First-principles data

| compound | symmetry | system | functional | remark | result |
|---|---|---|---|---|---|
| first transition state in the aqueous cleavage of the Si-O bond of Si(C(CH3)3)(OH)2-OSiH3 (a cluster model of a low-k film or a silane's monolayer) by HF | - | 3 further explicit waters, etchant at 1 mol/L, associative path; at this point: Si-F forms and H transfer | ωB97M-V/SMD//B3LYP-D4 | - | Wiberg bond order (WBO) of the silicon–oxygen bond to the leaving group 0.62; IAO atomic charge at the Si centre 1.78 e; q_IAO(leaving O) -1.03 e; Si-F WBO (bond being formed) 0.22 |
| bare Si0.25Ge0.75(001)-2×1 | - | gain peak (mostly the antisymmetric P-H stretch of PH2 bonded to Si) in the infrared difference spectrum (after less before, reacting groups only, field normal to the surface, 20 cm-1 line width) of the step PH3(g) → PH2* + H* (at the two atoms of one dimer (bare Si and bare Si)), computational cell 2.5 nm² in area | r2SCAN+rVV10 | the product may have lower forms | ω_harm 2358 cm⁻¹ |
| amorphous ternary oxide containing indium and gallium in a mole ratio of 1 to 2 | - | Ga atom (bonded to 5 O; to 4 O without the defect; 3.85 Å from the defect) at an O vacancy holding two H (charge 0; as two H on metals; the missing O was bonded to 2 Ga; nearest metals Ga at 1.7 Å, Ga at 1.9 Å, Ga at 2.6 Å, In at 3.4 Å and In at 3.5 Å) | r²SCAN | not checked against measurements; a learned potential made the glass; includes a lasting rearrangement of the glass; with the core hole its sign may differ | initial-state gallium 1s core-electron binding energy minus its mean value in the film without defects -0.53 eV; ΔEB(Ga 1s, initial state) with respect to the same site in the defect-free cell -0.34 eV |
| clean CoSi2(111) with the surface stacking sequence Si/Co/Si | - | Si atom (in I2Si; bonded to 2 I, and to Co and Si of the surface) of reacted SiI4 (split into I2Si (on Co and Si) and 2 × I (on Co and Si)), adsorption density 0.91 nm⁻² | r2SCAN ΔSCF on r2SCAN+rVV10 geometries | its lab check passed, but had no case like this; other products may be lower | Si 2p3/2 core-level binding energy (CLBE, Fermi-level reference, aligned to one measured peak) 100.12 eV; EB(Si 2p3/2) − EB(substrate Si 2p3/2) 0.73 eV; Si 2p3/2 initial-state shift vs. the substrate line 1.10 eV; Si 2p3/2 core-level shift from the substrate line (final-state part only) -0.37 eV |
| stibnite Sb2S3 | - | Cu_i defect | r2SCAN+rVV10 with HSE06 band edges | a lower state may be missing; a charge may not be stable | most positive thermodynamically stable charge state 3 e |
| nitrogen vacancy (V_N) in the vicinity of the SiO2/GaN(1-100) interface | - | at a depth of 0.5 Å in the GaN from interface 1, with 3 Ga + 1 Si as nearest neighbors | HSE | one site in one model; this method missed its lab check | U_eff (q = -2) 0.52 eV |
| monoclinic HfO2 | P21/c | Si_Hf-Sn_Hf associate, charge +1, spin 1/2, about C1 symmetry, nucleus: Si with 4 O at 1.64 to 1.67 Å, part of the defect, 2.84 Å from the atom with the most spin | PBEsol on HSE06 geometries | the isotropic part lacks core polarization | isotropic hyperfine interaction with the ²⁹Si nucleus 15.1 MHz; axial spin-dipolar term b of the ²⁹Si A-tensor (A∥ = a_iso + 2b) -0.55 MHz |
| O in place of N at the 180° domain wall on (11-20) in wurtzite GaN | - | the armchair inversion boundary, charge +1, one defect per 114 Å² of wall, wall moving held flat | r2SCAN on r2SCAN+rVV10 geometries | not checked against measurements | barrier to domain-wall motion in the defect-free reference, same wall area 2.256 eV |
| previously adsorbate-free (110) face of rutile-structure SnO2 in which 2 bromine atoms take the place of each of 0.8 oxygen atoms per nm² | - | periodic surface cell, 1.29 nm² in area | HSE06//r2SCAN+rVV10 | sensitive to the slab's thickness | shift of the vacuum level from the unmodified surface, relative to the potential deep in the slab 0.06 eV |
| 2H-WSe2 | P63/mmc | V_Se defect, μ_tot(q = 0) = 0 μB, μ_tot(q = -1) = 1 μB | HSE | - | total mass-weighted distortion ΔQ (0/-1) 2.26 amu^½ Å; largest shift in atomic position between the relaxed 0 and -1 charge states 0.09 Å |
| amorphous phase of In-Ga-Zn-O with 1:2:1 cation stoichiometry | - | O atom (bonded to 1 In, 1 Ga and 1 Zn at 1.84 to 2.05 Å), melt-quench model no. 6, without defects | HSE06 on r2SCAN geometries | such values missed their lab check; a learned potential made the glass | ¹⁷O quadrupole coupling C_Q (eQV_zz/h) 5.53 MHz |
| V_Ga near the Al2O3/In0.5Ga0.5As(001) interface with As termination | - | In0.5Ga0.5As side of interface 1 (upper As-terminated (001) face, against Al2O3), 8.3 Å deep, coordinated by 4 As | HSE | one site in one model; one charge is only metastable; the defect moves or rebonds away from this site; not converged with the cell's size; this method missed its lab check | defect level (+1/-3) above EV of a-Al2O3 4.63 eV; depth of the (+1/-3) defect level below the conduction band edge of amorphous Al2O3 0.81 eV |